Calculated properties

[r²SCAN+U] O8SnTi3 [Pmma, #51]: volume = 12.0 Å³ per atom